{"formula": "gaseous TaF5(NH3)⁻", "case": "doublet, anion of: amminepentafluorotantalum", "xc": "ωB97X-D3(BJ)", "shortest Ta–F bond length (central atom to ligand) [angstrom]": 1.940, "maximum centre-to-ligand Ta–F distance [angstrom]": 2.023, "d(Ta–N) [angstrom]": 2.327, "smallest F–Ta–F bond angle [°]": 88, "largest F–Ta–F bond angle [°]": 176, "narrowest F–Ta–N angle [°]": 79}
{"formula": "rubidium–tin neutral-atom pair in isolation", "case": "lowest electronic state found, relative to the separate atoms", "xc": "scalar-relativistic r2SCAN", "remark": "not checked against measurements", "interaction energy at a separation of 0.7 Å [eV]": 938.1, "interaction energy at a separation of 0.8 Å [eV]": 570.3, "interaction energy at a separation of 0.9 Å [eV]": 352.8, "interaction energy at a separation of 1 Å [eV]": 226.6, "interaction energy at a separation of 1.1 Å [eV]": 150.8, "interaction energy at a separation of 1.2 Å [eV]": 103.0}
{"formula": "NH3-induced Si–O bond scission in Si(OSiH3)2(CH3)–OSiH3 (low-k OSG cluster model) in water", "case": "3 further explicit waters, etchant at 1 mol/L, associative path", "xc": "r2SCAN-D4/SMD//B3LYP-D4", "remark": "this method missed its lab check", "G_rel of the reactant complex (RC) at 25 °C, with the infinitely separated reactants set to zero [kJ mol⁻¹]": 33.1, "G_rel of the 1st TS (forming Si–N bond, 25 °C, zero at separated reactants) [kJ mol⁻¹]": 71.1, "G_rel of the intermediate (adduct, 25 °C, separated reactants as reference) [kJ mol⁻¹]": 66.4, "Gibbs energy at 25 °C of the second transition state, where the silicon–oxygen bond breaks, referenced to infinitely separated reactants [kJ mol⁻¹]": 129.1, "ΔG of the product complex vs. separated reactants (25 °C) [kJ mol⁻¹]": 69.1}
{"formula": "electron-attachment-induced fragmentation of vapor-phase CHF2I into CF2I⁻ and neutral H", "xc": "PBE0-D3(BJ)//ωB97X-D3(BJ)", "remark": "not checked against measurements", "thermochemical threshold E_th(0 K) [eV]": 1.74}
{"formula": "wurtzite Al0.67Sc0.33N with Ga on 8.33% of the cation sites", "case": "stress-free, one quasi-random Al28Sc16Ga4N48 cell, lowest unconstrained path found for polarization reversal in 48 formula units", "xc": "HSE06 on r2SCAN+rVV10 geometries", "remark": "not checked against measurements", "energy barrier for polarization reversal [meV per formula unit]": 62.3}
{"formula": "amorphous gallium-zinc oxide (1:1 Ga:Zn)", "case": "O atom (bonded to 2 Ga and 1 Zn; 2.93 Å from the defect) at an O vacancy holding one H (charge -1; as H on metal; the missing O was bonded to 2 Ga and 1 Zn; nearest metals Ga at 1.9 Å, Zn at 1.9 Å, Ga at 2.4 Å, Zn at 3.2 Å and Ga at 3.3 Å)", "xc": "DFT (r2SCAN)", "remark": "not checked against measurements; a learned potential made the glass; metals trap two of the electrons, and in HSE06 such forms are almost never as stable as charge +1; without the cell's charged background, about 0.2 eV higher per unit of positive charge; with the core hole its sign may differ", "O 1s binding energy shift without final-state effects, relative to the O average in the defect-free film [eV]": 0.27, "O 1s binding energy shift in the initial-state approximation, relative to the same atom without the defect [eV]": -0.28}
{"formula": "AlN", "case": "cobalt on the aluminum site, neutral, 4 unpaired electrons, averaged over directions", "xc": "HSE06 (partly with r2SCAN force constants) + T-matrix and Boltzmann transport", "remark": "the same calculation in r2SCAN missed its lab check; leaves out scattering by the defect's spin or reorientation", "n_defect for a 10% reduction in κ_L at room temperature [cm^-3]": 6e+18, "n_defect for a 50% reduction in κ_L at room temperature [cm^-3]": 1.1e+20}
{"formula": "reaction Mo(N(CH3)2)4* + H* → Mo(N(CH3)2)3* + HN(CH3)2* on Mo(110) precovered with 4.6 H per nm²", "case": "1.75 nm² cell", "xc": "r2SCAN+rVV10//rev-vdW-DF2", "remark": "the same calculation in rev-vdW-DF2 missed its lab check on clean surfaces' barriers", "activation energy relative to the separately adsorbed reactants [eV]": 1.35}
{"formula": "boron–sulfur neutral-atom pair in isolation", "case": "lowest electronic state found, head-on collision, by centre-of-mass energy", "xc": "scalar-relativistic PBE0", "remark": "not checked against measurements", "apsis of the collision at 1 eV [angstrom]": 1.211, "apsis of the collision at 3 eV [angstrom]": 1.174, "apsis of the collision at 10 eV [angstrom]": 1.081, "apsis of the collision at 30 eV [angstrom]": 0.929, "apsis of the collision at 100 eV [angstrom]": 0.679, "apsis of the collision at 300 eV [angstrom]": 0.4602}
{"formula": "the gas-phase dissociative electron attachment e⁻ + Al(iPr)Cl2 → AlCl2⁻ + iPr", "xc": "CCSD(T)//ωB97X-D3(BJ)", "remark": "not checked against measurements", "thermochemical threshold E_th(0 K) [eV]": 0.82}
{"formula": "HF on the hydroxylated (-111) facet of monoclinic-phase ZrO2 bearing 4.5 bridging OH nm⁻²", "case": "coverage 0.75 per nm², intact", "xc": "rev-vdW-DF2//r2SCAN+rVV10", "remark": "not checked against measurements; at best metastable, as a reacted form is lower in r2SCAN+rVV10", "adsorption energy, negative when adsorption is favourable [eV]": -0.84}
{"formula": "C2H2* → 2 CH* on N-precovered Rh(111) (4.0 N/nm²)", "case": "1.01 nm² cell", "xc": "optB88-vdW//rev-vdW-DF2", "remark": "the same calculation in rev-vdW-DF2 missed its lab check on clean surfaces' barriers; the saddle has no imaginary mode on a rigid slab; DFT didn't follow the whole path", "energy barrier for the surface reaction from the adsorbed initial state [eV]": 0.75, "reverse activation barrier from the separately adsorbed products [eV]": 0.83}
{"formula": "lanthanum–platinum neutral-atom pair in isolation", "case": "lowest electronic state found, relative to the separate atoms", "xc": "scalar-relativistic PBE0", "remark": "not checked against measurements", "interaction energy at a separation of 0.4 Å [eV]": 9159.4, "interaction energy at a separation of 0.45 Å [eV]": 6396.9, "interaction energy at a separation of 0.5 Å [eV]": 4617.2, "interaction energy at a separation of 0.6 Å [eV]": 2548.2, "interaction energy at a separation of 0.7 Å [eV]": 1458.9, "interaction energy at a separation of 0.8 Å [eV]": 874.2}
{"formula": "amorphous indium-gallium oxide (1:1 In:Ga)", "case": "Ga atom (bonded to 4 O; 3.58 Å from the defect) at interstitial H (charge +1; as a hydroxyl; nearest metals Ga at 2.4 Å, In at 2.6 Å, Ga at 2.9 Å, In at 3.0 Å and In at 3.2 Å)", "xc": "LAK on r2SCAN geometries", "remark": "such values missed their lab check; a learned potential made the glass", "⁷¹Ga quadrupolar coupling constant C_Q [MHz]": -9.0}
{"formula": "gas-phase dissociative electron attachment e⁻ + RuCpCl(CO) → RuCl(CO) + Cp⁻", "xc": "B2GP-PLYP-D3(BJ)//ωB97X-D3(BJ)", "remark": "not checked against measurements; a ground state's spin is unsure", "thermochemical threshold E_th(0 K) [eV]": 2.61}
{"formula": "Cl at the coincidence interface of Rh(111) with N-terminated WC-type TaN(0001)", "case": "one solute atom per 1.00 nm², matched at 16:13 surface cells, rotated by 13.9°, TaN strained by 1.5% and 1.5%", "xc": "DFT (PBEsol)", "remark": "not checked against measurements; an idealized interface, with no sites tried inside the TaN", "solute binding energy at the most stable site relative to a substitutional site in bulk Rh, negative if bound [eV]": -1.57}